Simulation summary

HSE12s gives the Pd2NiGe4 (11-20) surface (R-3m, no. 166) (film thickness 9.6 Å) an average DOS within approximately ±0.2 eV of the Fermi level of 0.389 states/eV per atom. DFT (PBEsol) predicts that La3Rh2In3 (P-62m, no. 189) has an average DOS within approximately ±0.2 eV of the Fermi level of 0.723 states/eV per atom, a Hill shear modulus of 26.25 GPa, an E_Hill of 70.50 GPa, an elastic stiffness constant C11 of 106.3 GPa, an elastic stiffness constant C12 of 59.04 GPa and an elastic stiffness constant C13 of 62.80 GPa. r2SCAN+D3(BJ)-ATM predicts that Ca3Ga4Si2 (C2/m, no. 12) has an average DOS within approximately ±0.2 eV of the Fermi level of 0.267 states/eV per atom. hybrid DFT (HSE06) predicts that the Ti5Mo (110) surface (P-1, no. 2) (film thickness 5.3 Å) has an average DOS within approximately ±0.2 eV of the Fermi level of 0.794 states/eV per atom. HSEsol gives the SrMgAg (100) surface (Pnma, no. 62) (film thickness 7.7 Å) (remark: doubtful) an average DOS within approximately ±0.2 eV of the Fermi level of 0.444 states/eV per atom. DFT (LDA) gives the Rh2Si (100) surface (Pnma, no. 62) (film thickness 10.7 Å) an average DOS within approximately ±0.2 eV of the Fermi level of 0.801 states/eV per atom. HISS gives a (001)-oriented slab of Nb2Cu (thickness ~9 Å, V replacing the outermost Nb atoms) an average DOS within approximately ±0.2 eV of the Fermi level of 0.371 states/eV per atom, a spin polarisation near the Fermi level of -20.72 % and a largest local magnetic moment (spin contribution) of 2.463 μB. DFT (LDA) gives the (100) surface of Ti2Ni2Sn (P42/mnm) (13.5 Å film) an average DOS within approximately ±0.2 eV of the Fermi level of 0.739 states/eV per atom. DFT (r2SCAN) gives the SrPt2GaAl (100) surface (I-4m2, no. 119) (film thickness 10.5 Å) an average DOS within approximately ±0.2 eV of the Fermi level of 0.453 states/eV per atom. BEEF-vdW predicts that a (100)-oriented slab of V6Mo (approximately 9 Å thick, {332} in cubic notation) has an average DOS within approximately ±0.2 eV of the Fermi level of 1.377 states/eV per atom. DFT (PBEsol) predicts that the (010) surface of Ba3Ag2Sn2 (C2/m) (7.4 Å film) has an average DOS within approximately ±0.2 eV of the Fermi level of 0.675 states/eV per atom. hybrid DFT (HSE06) predicts that the Ta2VC2 (11-20) surface (R-3m, no. 166) (film thickness 7.7 Å) has an average DOS within approximately ±0.2 eV of the Fermi level of 0.439 states/eV per atom. DFT (r2SCAN) gives a (110) film of IrRh4 (about 8 Å thick ({210} on the underlying cubic axes), with Pt for the outermost Rh) an average DOS within approximately ±0.2 eV of the Fermi level of 1.345 states/eV per atom. MS-B86bl predicts that a (110)-oriented slab of Li2CdSb (~7 Å thick) has an average DOS within approximately ±0.2 eV of the Fermi level of 0.305 states/eV per atom. hybrid DFT (HSE06) gives a two-dimensional crystal of WReS4 (Pmmn, no. 59) (number of layers: 1) an average DOS within approximately ±0.2 eV of the Fermi level of 0.395 states/eV per atom. DFT (r2SCAN) predicts that the Mg4NiCu2 (0001) surface (R-3m, no. 166) (film thickness 21.0 Å) has an average DOS within approximately ±0.2 eV of the Fermi level of 0.418 states/eV per atom. DFT (r2SCAN) gives Cu8As (I4/mmm, no. 139) an average DOS within approximately ±0.2 eV of the Fermi level of 0.308 states/eV per atom. TM gives BaPdAs (P-6m2, no. 187) an average DOS within approximately ±0.2 eV of the Fermi level of 0.604 states/eV per atom and an average band velocity magnitude at E_F of 4.605 10⁵ m/s. DFT (PBEsol) predicts that the ScZrN2 (10-10) surface (R-3m, no. 166) (film thickness 9.2 Å) has an average DOS within approximately ±0.2 eV of the Fermi level of 0.425 states/eV per atom. r2SCAN+D4 predicts that the CaCu4Zn2 (101) surface (I4/mmm, no. 139) (film thickness 7.8 Å) has an average DOS within approximately ±0.2 eV of the Fermi level of 0.405 states/eV per atom. DFT (r2SCAN) gives RhCo (C2/m, no. 12) an average DOS within approximately ±0.2 eV of the Fermi level of 1.053 states/eV per atom, an average band velocity magnitude at E_F of 3.349 10⁵ m/s, a spin polarisation near the Fermi level of -42.26 % and a largest local magnetic moment (spin contribution) of 2.086 μB. DFT (PBEsol) predicts that the Co2Pd3Ni4 (001) surface (C2/m, no. 12) (film thickness 22.0 Å) has an average DOS within approximately ±0.2 eV of the Fermi level of 1.198 states/eV per atom, a spin polarisation near the Fermi level of -74.10 % and a largest local magnetic moment (spin contribution) of 2.059 μB. DFT (r2SCAN) gives Cs2UBr6 (Fm-3m) (remark: doubtful) an average DOS within approximately ±0.2 eV of the Fermi level of 0.934 states/eV per atom and a spin polarisation near the Fermi level of 100 %. HISS gives a (100)-oriented slab of dinickel silicide (~8 Å thick) an average DOS within approximately ±0.2 eV of the Fermi level of 0.168 states/eV per atom. hybrid DFT (HSE06) predicts that the Hf2Nb2CN2 (100) surface (Imm2, no. 44) (film thickness 11.0 Å) has an average DOS within approximately ±0.2 eV of the Fermi level of 0.337 states/eV per atom. DFT (r2SCAN) gives the (100) surface of Ir4Ni (I4/m) (8.9 Å film) an average DOS within approximately ±0.2 eV of the Fermi level of 1.224 states/eV per atom. r2SCAN+rVV10 gives the Zr4CoGa (110) surface (P4/mcc, no. 124) (film thickness 9.2 Å) an average DOS within approximately ±0.2 eV of the Fermi level of 1.065 states/eV per atom. hybrid DFT (HSE06) predicts that the RuRhNi2 (100) surface (I-4m2, no. 119) (film thickness 3.6 Å) has an average DOS within approximately ±0.2 eV of the Fermi level of 0.750 states/eV per atom. SOGGA gives a (101)-oriented slab of Rh5Zn (approximately 10 Å thick, {331} in cubic notation) an average DOS within approximately ±0.2 eV of the Fermi level of 1.353 states/eV per atom. DFT (r2SCAN) predicts that the Mo2Co3Si4 (010) surface (Imm2, no. 44) (film thickness 11.6 Å) has an average DOS within approximately ±0.2 eV of the Fermi level of 0.324 states/eV per atom. BEEF-vdW gives iron tetraboride (P63/mmc, no. 194) an average DOS within approximately ±0.2 eV of the Fermi level of 0.317 states/eV per atom, a spin polarisation near the Fermi level of 4.91 % and a largest local magnetic moment (spin contribution) of 0.744 μB. DFT (r2SCAN) gives the MoAlSb (100) surface (I4mm, no. 107) (film thickness 8.6 Å) an average DOS within approximately ±0.2 eV of the Fermi level of 0.752 states/eV per atom.